We ran r²SCAN on a Ga atom (neighbours O at 1.80, 1.80, 1.88 and 1.91 Å; nearest metal Zn at 2.97 Å; 2.62 Å from the defect) at an O vacancy (charge +2; the missing O was bonded to 2 In and 1 Ga; nearest metals In at 2.1 Å, In at 2.5 Å, Ga at 2.6 Å, Ga at 3.2 Å and Zn at 3.6 Å) in amorphous InGaZnO4 of low density (5.53 g/cm³) (remark: not checked against measurements; a learned potential made the glass; includes a lasting rearrangement of the glass; without the cell's charged background, about 0.2 eV higher per unit of positive charge; with the core hole its sign may differ) and found that its Ga 1s binding energy shift without final-state effects, relative to the Ga average in the defect-free film is 0.18 eV and its initial-state chemical shift of the Ga 1s XPS binding energy from the same atom's defect-free value is 0.65 eV.